Calculated properties

| formula | case | method | remark | result |
|---|---|---|---|---|
| Al self-interstitial migration along the CsCl-type RhAl Σ3[11̄0](112) STGB | - | GGA-PBEsol | not checked against measurements; a path might leave an antisite behind | migration barrier (along [11-1]) 1.10 eV; migration barrier in the easiest direction minus the bulk's 0.35 eV; migration barrier in the easiest direction minus the bulk's, plus the segregation energy -2.70 eV |
| amorphous multicomponent oxide with In, Ga and Zn cations in a mole ratio of 2:1:3 | O atom (bonded to 2 In and 2 Zn at 1.92 to 2.48 Å), defect-free quenched configuration #2 | HSE06 on r²SCAN geometries | such values missed their lab check; a learned potential made the glass | quadrupole coupling C_Q of ¹⁷O 3.64 MHz |